First-principles data

At the r2SCAN meta-GGA level, the W_Si substitutional defect at the (101) twin boundary of MnP-type NiSi (GB solute coverage = 1.98 atoms nm⁻²) (remark: a lower structure may exist) shows a smallest distance between an tungsten atom and any nickel atom of 2.41 Å, a smallest distance between an tungsten atom and any silicon atom of 2.83 Å, a net atomic charge of the W solute from Bader analysis of 0.88 e and a GB expansion along the plane normal, referenced to the clean GB of 0.03 Å.